DFT results

According to HSE06, Cd2Al3 [No. 164] has a minimum optical phonon frequency ω_min at the Γ point (imaginary modes negative) of 72.02 1/cm.